DFT results

Compound; System; Functional; Remark; O 1s binding energy shift in the initial-state approximation, relative to the O mean in the pristine film [eV]; Initial-state chemical shift of the O 1s XPS binding energy from the same atom's defect-free value [eV]
amorphous In-Zn oxide (In:Zn = 1:5); "O atom (bonded to 1 In and 3 Zn; 3.15 Å from the defect) at an O vacancy holding one H (charge -1; as H on metal; the missing O was bonded to 4 Zn; nearest metals Zn at 1.8 Å, Zn at 1.9 Å, Zn at 2.4 Å, Zn at 2.6 Å and Zn at 3.2 Å)"; r²SCAN; "not checked against measurements; a learned potential made the glass; it may ionize in a larger cell; metals trap two of the electrons, and in HSE06 such forms are almost never as stable as charge +1; without the cell's charged background, about 0.2 eV higher per unit of positive charge; with the core hole its sign may differ"; 0.18; 0.20
amorphous oxide with a metal composition of In:Ga:Zn = 2:1:3; "O atom (of a hydroxyl; neighbours Zn at 2.23 Å (which has 4 O), Zn at 2.28 Å (5 O), In at 2.35 Å (6 O), In at 2.44 Å (6 O); H at 0.974 Å; 0.97 Å from the defect) at interstitial H (charge -1; as a hydroxyl; nearest metals Zn at 2.5 Å, Zn at 2.6 Å, In at 2.7 Å, In at 2.9 Å and Zn at 2.9 Å)"; r²SCAN; "not checked against measurements; a learned potential made the glass; it may ionize in a larger cell; metals trap two of the electrons, and in HSE06 such forms are almost never as stable as charge +1; without the cell's charged background, about 0.2 eV higher per unit of positive charge; with the core hole its sign may differ"; 1.09; 0.51